crystal	system	method	remark	0 K thermochemical limit for the reaction [eV]
gas-phase reaction e + HfCl3(OH) → HfCl2(OH) + Cl⁺ + 2e	-	ωB97M-V//ωB97X-D3(BJ)	not checked against measurements	18.27
gas-phase dissociative electron attachment e⁻ + FeCpMe(CO) → FeCp(CO)⁻ + CH3	-	PBE0-D3(BJ)//ωB97X-D3(BJ)	not checked against measurements	1.16
gas-phase ion-pair formation e⁻ + AsHMe → AsH⁻ + CH3⁺ + e⁻	-	r2SCAN-D4//ωB97X-D3(BJ)	not checked against measurements	11.47
the gas-phase dissociative ionization e⁻ + BH2(NH3) → BH(NH3) + H⁺ + 2 e⁻	-	PBE0-D3(BJ)//ωB97X-D3(BJ)	not checked against measurements; a ground state's spin is unsure	17.94
gas-phase reaction e + MoCl(CO)4 → Mo(CO)4 + Cl⁺ + 2e	-	ωB97M-V//ωB97X-D3(BJ)	not checked against measurements	16.25
gas-phase ion-pair formation e⁻ + Si(iBu)Cl3 → Si(iBu)Cl2⁺ + Cl⁻ + e⁻	-	r2SCAN-D4//ωB97X-D3(BJ)	not checked against measurements	8.07
gas-phase dissociative electron attachment e⁻ + SiMe2Cl → SiMe2 + Cl⁻	-	B2GP-PLYP-D3(BJ)//ωB97X-D3(BJ)	not checked against measurements	0.31
the gas-phase dissociative ionization e⁻ + Fe(CO)3(NCMe) → Fe(CO)2(NCMe) + CO⁺ + 2 e⁻	NCMe: acetonitrile	r2SCAN-D4//ωB97X-D3(BJ)	not checked against measurements; a ground state's spin is unsure	15.54
the gas-phase ion-pair formation e⁻ + AsEt2 → AsEt⁻ + C2H5⁺ + e⁻	-	ωB97M-V//ωB97X-D3(BJ)	not checked against measurements	9.63
gas-phase negative ion formation via e⁻ + CHF2OCH3 → CH3OCHF + F⁻	parent molecule: difluoromethyl methyl ether	B2GP-PLYP-D3(BJ)//ωB97X-D3(BJ)	not checked against measurements	1.85
gas-phase dissociative ionization e⁻ + Ti(MeCp)F3 → TiF3 + MeCp⁺ + 2 e⁻	-	r2SCAN-D4//ωB97X-D3(BJ)	not checked against measurements; a ground state's spin is unsure	11.10
gas-phase dissociative ionization e⁻ + SiEtF → SiF + C2H5⁺ + 2 e⁻	-	r2SCAN-D4//ωB97X-D3(BJ)	not checked against measurements	11.06
the gas-phase ion-pair formation e⁻ + SnMeCl2 → SnMeCl⁺ + Cl⁻ + e⁻	-	B2GP-PLYP-D3(BJ)//ωB97X-D3(BJ)	not checked against measurements	7.45
the gas-phase dissociative ionization e⁻ + 4-CF3C6H4NH2 → C7H6F2N⁺ (SMILES Nc1ccc([C](F)F)cc1) + F + 2 e⁻	parent molecule: 4-(trifluoromethyl)aniline	B2GP-PLYP-D3(BJ)//ωB97X-D3(BJ)	this method's mean absolute error is over its lab check's limit	10.97
gas-phase ion-pair formation e⁻ + MoCpMe → MoMe⁺ + Cp⁻ + e⁻	-	B2GP-PLYP-D3(BJ)//ωB97X-D3(BJ)	not checked against measurements	8.95
the gas-phase dissociative electron attachment e⁻ + YH(vinyl)2 → YH(vinyl)⁻ + C2H3	-	PBE0-D3(BJ)//ωB97X-D3(BJ)	not checked against measurements	2.75
gas-phase dissociative electron attachment e⁻ + SnF4(NCMe) → SnF3(NCMe)⁻ (as loosely held pieces) + F	NCMe: acetonitrile	ωB97M-V//ωB97X-D3(BJ)	not checked against measurements	0.47
reaction Si2H3(g) + e⁻ → SiHSiH⁺(g) + H(g) + 2e⁻	parent molecule: disilenyl radical	B2GP-PLYP-D3(BJ)//ωB97X-D3(BJ)	not checked against measurements	10.17
the gas-phase dissociative ionization e⁻ + W(CF3)Cl5 → WCl5 + CF3⁺ + 2 e⁻	-	PBE0-D3(BJ)//ωB97X-D3(BJ)	not checked against measurements	9.87
gas-phase dissociative electron attachment e⁻ + TaCl4(OEt) → TaCl3(OEt)⁻ + Cl	-	B2GP-PLYP-D3(BJ)//ωB97X-D3(BJ)	not checked against measurements	2.54
gas-phase dissociative electron attachment e⁻ + P(OEt)2 → P(OEt)⁻ + OEt	-	PBE0-D3(BJ)//ωB97X-D3(BJ)	not checked against measurements; a structure keeps a stray imaginary mode	2.78
reaction BrCN(g) + e⁻ → CN⁺(g) + Br(g) + 2e⁻	parent molecule: cyanogen bromide	CCSD(T)//ωB97X-D3(BJ)	-	17.70
gas-phase negative ion formation via e⁻ + TiOBr → TiO + Br⁻	-	CCSD(T)//ωB97X-D3(BJ)	not checked against measurements; some of this molecule's thresholds have a large triples correction	0.75
the gas-phase ion-pair formation e⁻ + SiF(NMe2) → Si(NMe2)⁺ + F⁻ + e⁻	-	ωB97M-V//ωB97X-D3(BJ)	not checked against measurements	9.30
gas-phase ion-pair dissociation e⁻ + CH2FCl → CH2Cl⁺ + F⁻ + e⁻	-	PBE0-D3(BJ)//ωB97X-D3(BJ)	not checked against measurements	10.20
gas-phase reaction e + FeI(CO)3 → Fe(CO)3 + I⁺ + 2e	-	r2SCAN-D4//ωB97X-D3(BJ)	not checked against measurements; includes a large, rough spin-orbit shift; a ground state's spin is unsure	12.82
gas-phase dissociative ionization e⁻ + Zn(OtBu)2 → Zn(OtBu) + OtBu⁺ (rearranged) + 2 e⁻	-	r2SCAN-D4//ωB97X-D3(BJ)	not checked against measurements	9.46
the gas-phase dissociative electron attachment e⁻ + tBuBr → CH3CBrCH3⁻ + CH3	parent molecule: tert-butyl bromide	PBE0-D3(BJ)//ωB97X-D3(BJ)	not checked against measurements	3.02
the gas-phase dissociative electron attachment e⁻ + AlH(CF3) → AlH⁻ + CF3	-	CCSD(T)//ωB97X-D3(BJ)	not checked against measurements	1.66
gas-phase dissociative electron attachment e⁻ + MoMeF2 → MoF2⁻ + CH3	-	r2SCAN-D4//ωB97X-D3(BJ)	not checked against measurements; a ground state's spin is unsure	1.18
dissociative electron attachment to gas-phase SbO2F yielding SbO2⁻ + F	-	B2GP-PLYP-D3(BJ)//ωB97X-D3(BJ)	not checked against measurements	0.12
the gas-phase dissociative ionization e⁻ + Cd(OH)2 → Cd(OH)⁺ + OH + 2 e⁻	-	CCSD(T)//ωB97X-D3(BJ)	not checked against measurements	11.87